First-principles data

| Formula | Space group | Case | Method | Remark | Result |
|---|---|---|---|---|---|
| InGa4AlSb6 | P3m1 | -1.5% uniaxial strain parallel to [11-20] | GGA-PBEsol | - | E_strained − E_unstrained 1.362 meV atom⁻¹; σ (uniaxial, tension positive) -1.070 GPa |
| rock-salt CdS | Fm-3m | +1% biaxial strain parallel to (110) | rVV10 | - | E_strained − E_unstrained 1.627 meV atom⁻¹; average in-plane stress (σxx + σyy)/2 (tensile > 0) 1.225 GPa |
| hexagonal diamond Si | P63/mmc | -3% biaxial strain in the (10-10) plane | GGA-PBEsol | - | E_strained − E_unstrained 24.68 meV atom⁻¹; average in-plane stress (σxx + σyy)/2 (tensile > 0) -6.582 GPa |
| Sn4Si3C | P3m1 | +0.75% biaxial strain parallel to (0001) | MACE-MPA-0 (machine-learned potential) | - | E_strained − E_unstrained 1.008 meV atom⁻¹; average in-plane stress (σxx + σyy)/2 (tensile > 0) 0.859 GPa |
| dolomite-type SrMgC2O6 | - | -2% biaxial strain parallel to (0001) | SevenNet-l3i5 (machine-learned potential) | - | E_strained − E_unstrained 5.470 meV atom⁻¹; average in-plane stress (σxx + σyy)/2 (tensile > 0) -3.709 GPa |
| zinc-blende BeTe | - | +1% biaxial strain parallel to (111) | PET-OMAD-S+D3(BJ) (machine-learned potential) | - | E_strained − E_unstrained 1.878 meV atom⁻¹; average in-plane stress (σxx + σyy)/2 (tensile > 0) 1.410 GPa |
| beta-Ga2Se3 | - | +1.5% biaxial strain parallel to (010) | LDA | - | E_strained − E_unstrained 2.822 meV atom⁻¹; average in-plane stress (σxx + σyy)/2 (tensile > 0) 1.341 GPa |
| anticotunnite Li2O | - | +2.4% biaxial strain parallel to (001) | r²SCAN | - | E_strained − E_unstrained 4.964 meV atom⁻¹; average in-plane stress (σxx + σyy)/2 (tensile > 0) 4.178 GPa |
| MgSbSe2I | C2/m | +1.6% uniaxial strain parallel to [100] | GGA-PBEsol | - | E_strained − E_unstrained 0.869 meV atom⁻¹; σ (uniaxial, tension positive) 0.645 GPa |
| Ba4Zr3PbO12 | Im-3m | -1.6% uniaxial strain parallel to [111] | GGA-PBEsol | - | E_strained − E_unstrained 2.437 meV atom⁻¹; σ (uniaxial, tension positive) -3.301 GPa |
| K3HCl2 | P-3m1 | +1.5% [11-20] uniaxial strain, lateral dimensions fixed | GGA-PBEsol | - | E_strained − E_unstrained 0.510 meV atom⁻¹; σ (uniaxial, tension positive) 0.385 GPa |
| Ba4SrTe5 | R-3m | +1.2% uniaxial strain parallel to [0001] | MS-PBEl | - | E_strained − E_unstrained 0.605 meV atom⁻¹; σ (uniaxial, tension positive) 0.398 GPa |
| CsAgSnCl6 | P312 | under +6.75% shear between [11-20] and [1-100] | LDA | - | E_strained − E_unstrained 1.535 meV atom⁻¹; shearing stress 0.241 GPa |
| HfZr2TiO8 | P-42m | +1% biaxial strain parallel to (100) | GGA-PBEsol | - | E_strained − E_unstrained 2.849 meV atom⁻¹; average in-plane stress (σxx + σyy)/2 (tensile > 0) 4.194 GPa |
| CdSiF6 | R-3 | +2% biaxial strain parallel to (10-10) | LDA | - | E_strained − E_unstrained 2.242 meV atom⁻¹; average in-plane stress (σxx + σyy)/2 (tensile > 0) 1.504 GPa |
| NaYO2 | P6_3/mmc | -2% uniaxial strain parallel to [11-20] | r²SCAN | - | E_strained − E_unstrained 3.753 meV atom⁻¹; σ (uniaxial, tension positive) -4.330 GPa |
| MgO | Fm-3m | +1.5% uniaxial strain along [111] | WC | - | E_strained − E_unstrained 2.185 meV atom⁻¹; σ (uniaxial, tension positive) 4.956 GPa |
| NiAs-type ScTe | P6_3/mmc | -2% uniaxial strain parallel to [1-100] | HSE06 | doubtful | E_strained − E_unstrained 2.512 meV atom⁻¹ |
| Si4GeSn3 | P2 | -1.2% uniaxial strain parallel to [001] | GFN1-xTB (tight binding) | - | E_strained − E_unstrained 0.648 meV atom⁻¹; σ (uniaxial, tension positive) -0.672 GPa |
| MgTlBiCl6 | P312 | +2.4% biaxial strain parallel to (11-20), zero out-of-plane strain | r²SCAN | - | E_strained − E_unstrained 4.197 meV atom⁻¹; average in-plane stress (σxx + σyy)/2 (tensile > 0) 0.848 GPa |
| stannite Cu2CdSiTe4 | I-42m | +3% biaxial strain parallel to (110), zero out-of-plane strain | r²SCAN | - | E_strained − E_unstrained 18.28 meV atom⁻¹; average in-plane stress (σxx + σyy)/2 (tensile > 0) 3.252 GPa |
| Ga3AlN4 | P3m1 | +1.2% biaxial strain in the (0001) plane | GGA-PBEsol | - | E_strained − E_unstrained 4.140 meV atom⁻¹; average in-plane stress (σxx + σyy)/2 (tensile > 0) 4.985 GPa |
| SiGe3 | R3m | +3% biaxial strain parallel to (0001), zero out-of-plane strain | rev-vdW-DF2 | - | E_strained − E_unstrained 19.93 meV atom⁻¹; average in-plane stress (σxx + σyy)/2 (tensile > 0) 4.242 GPa |
| tetragonal BaO2 | - | +1.5% uniaxial strain parallel to [110] | CHGNet 0.3.0 (machine-learned potential) | - | E_strained − E_unstrained 1.129 meV atom⁻¹; σ (uniaxial, tension positive) 1.334 GPa |